Computed values

With HSE06 ΔSCF on HSE06+D3(BJ) geometries, we obtain for a Mo atom (bonded to 5 S at 2.37 to 2.40 Å; 2.3 Å from the defect's centre; 3.0 Å into the monolayer MoS2 from the other interface) at an S vacancy (charge -2; spin moment 2 μB; 1.5 Å into the monolayer MoS2 from the interface) in a stack of 1L MoS₂ covered by amorphous HfO₂ (remark: atoms' shifts narrowly missed their lab check; one small model of the interface; the mean of any spin-split line) a core-level Mo 3d binding-energy shift (relative to the mean line inside the monolayer MoS2 without the defect) of -1.47 eV.